DFT results

Within hybrid DFT (HSE06), Sb in place of Si at the interface of CoSi2(001) on Si(001), sevenfold (1.69×10¹⁴ per cm²) (remark: a nearly equal site gives another shift; an idealized interface; the same calculation in r2SCAN failed its lab check) is found to have a shift of the electron barrier (doped less clean) of -0.04 eV.
Within r²SCAN with hybrid band edges, a GaN channel with a Sc0.7In0.3O1.5 dielectric (remark: a learned potential made the glass; this method failed a lab check: barrier for electrons) is found to have an electron barrier of 0.332 eV.
monolayer WSi2N4 on Sb(0001) was studied in r²SCAN+rVV10, where its unrelaxed work of separation equals 0.242 J/m², its spacing equals 3.561 Å, its work function of the contact equals 4.299 eV and its change of vacuum level on adding the sheet equals -0.211 eV.
Within r²SCAN+rVV10, AgI(110)/AlAs(110) is found to have a work of separation of 0.59 J/m², a shortest distance across of 2.49 Å and an interface dipole of 0.07 eV.
Within DFT (r2SCAN), crystalline HfYC2/ZrO2 (remark: a learned potential made the glass; this method failed its lab check) is found to have an effective work function of 3.562 eV.
Pm-3m ErMg(100) on R-3m RbNdO2(10-14) was studied in r²SCAN+rVV10 (remark: this method failed a lab check: work of separation), where its work of separation equals 1.70 J/m².
Within DFT (r2SCAN), the Ga2AsP(001)/Mg3La interface is found to have an interface energy of -1.01 J/m².
Pt3Ta/HfSiO4 was studied in r²SCAN with HSE06 band edges (remark: a learned potential made the glass; doubtful), where its hole barrier equals 3.867 eV.
P-1 HfZrO4(001) on Fm-3m Rh(100) was studied in r²SCAN+rVV10 (remark: this method missed its lab check), where its electronic permittivity of the film along the normal equals 4.52.
Mg(0001) on YTaO4(010) (M′-fergusonite structure) was studied in r²SCAN+rVV10 (remark: this method failed its lab check), where its work of separation equals 0.55 J/m², its work of adhesion (at most twice the metal's surface energy) equals 0.55 J/m² and its contact angle equals 100 degrees.
a 4H-SiC channel with a Ta0.8Hf0.2O2.06N0.23 dielectric was studied in r²SCAN with hybrid band edges (remark: a learned potential made the glass), where its hole barrier equals 1.596 eV.
the NbC(100)/ML arsenene contact was studied in r²SCAN+rVV10 with HSE06 band edges (remark: this method failed a lab check: a barrier's change between two contacts, against spectra), where its electron barrier equals 0.289 eV and its hole barrier equals 1.815 eV.
YCu5(0001)/GeSb2Te4(0001) was studied in r²SCAN+rVV10, where its shortest distance across equals 2.55 Å and its interface dipole equals 0.21 eV.
Within r²SCAN+rVV10 with HSE06 band edges, Ru(0001) on ZnTiO3(0001) (ilmenite structure) is found to have an electron barrier of 1.52 eV.
largely disordered Pt3Lu/HfO2, interfacial oxygen 4.5 nm⁻² was studied in r²SCAN with HSE06 band edges (remark: a learned potential made the glass; doubtful), where its hole barrier equals 2.89 eV.
Within HSE06 with r²SCAN's spin-orbit shift, the PtS2/MoSeTe vdW heterojunction is found to have a calculated lower sheet's gap of 1.592 eV and a calculated upper sheet's gap of 2.621 eV.
Within DFT (r2SCAN), amorphous Hf2Sc2O7 on monolayer WS2 (remark: a learned potential made the glass; this method failed its lab check) is found to have an insulator density of 6.481 g/cm³ and an insulator's optical permittivity of 4.061.
the ZnSe(001)/LaS interface was studied in r²SCAN with HSE06 band edges (remark: this method failed its lab check), where its electron barrier equals 0.80 eV and its hole barrier equals 1.49 eV.
TbHg(110)/PbSe(110) was studied in r²SCAN+rVV10 (remark: this method failed a lab check: work of separation), where its work of separation equals 1.42 J/m².
Within r²SCAN+rVV10, Ni2Ge(001)/ZnO(11-20) is found to have a shortest distance across of 1.94 Å and an interface dipole of -0.01 eV.
Within r²SCAN+rVV10 with HSE06 band edges, Cs2PtC2(10-10) covered by LaYO3(110) is found to have a valence offset (film less substrate) of -2.47 eV and a conduction offset (film less substrate) of 2.37 eV.
Mn substituting for Ga or In at the In0.25Ga0.75As/GaAs(001) interface (1.56×10¹⁴ per cm²) was studied in hybrid DFT (HSE06), where its segregation energy (from the interior of GaAs) equals -0.21 eV, its segregation energy (from the interior of In0.25Ga0.75As) equals 0.03 eV and its partition energy (inside In0.25Ga0.75As less inside GaAs) equals -0.24 eV.
Within a dielectric-dependent hybrid + spin-orbit coupling, LaAl0.25Lu0.75O3/PbSnO3 on PbSnO3(001) (remark: this method failed a lab check: barrier for electrons) is found to have an electron barrier from the first layer into the second of -3.314 eV.
Tl(10-11)/Co2B(101) was studied in r²SCAN+rVV10, where its work of separation equals 1.95 J/m², its shortest distance across equals 2.60 Å and its contact potential equals -0.78 eV.
Within r²SCAN+rVV10, TaO2(100)/AlGa3N4(010) [wurtzite (11-20)] is found to have a shortest distance across of 1.78 Å and an interface dipole of 1.96 eV.
Within r²SCAN+rVV10, PbSe(110)/La2TiO5(001) is found to have a work of separation of 0.72 J/m², a shortest distance across of 2.23 Å and an interface dipole of 0.96 eV.
a film of Rh(001) on Ti2N(111) was studied in r²SCAN+rVV10, where its spacing equals 1.97 Å.
Ge2Sb2Te5(0001) covered by hexagonal BN(0001) was studied in r²SCAN+rVV10 with HSE06 band edges, where its valence offset (film less substrate) equals -1.91 eV and its conduction offset (film less substrate) equals 3.27 eV.
the Si(111)/SrSi interface, with Cl segregated at the interface was studied in r²SCAN with HSE06 band edges (remark: this method failed its lab check), where its electron barrier equals 0.73 eV and its hole barrier equals 0.39 eV.
the Bi(01-12)/ML PtSe2 contact was studied in r²SCAN+rVV10 with HSE06 band edges (remark: this method failed a lab check: a barrier's change between two contacts, against spectra), where its electron barrier equals 0.633 eV and its hole barrier equals 1.109 eV.
Within hybrid DFT (HSE06), H as an interstitial at the interface of In0.5Al0.5As on In0.5Ga0.5As(001) (1.44×10¹⁴ per cm²) is found to have a segregation energy (from the interior of In0.5Ga0.5As) of 0.02 eV, a segregation energy (from the interior of In0.5Al0.5As) of -0.24 eV and a partition energy (inside In0.5Al0.5As less inside In0.5Ga0.5As) of 0.26 eV.
crystalline RuTi on amorphous ZrO2 with 2 O/nm² between them was studied in DFT (r2SCAN) (remark: a learned potential made the glass; this method failed its lab check), where its effective work function equals 3.731 eV.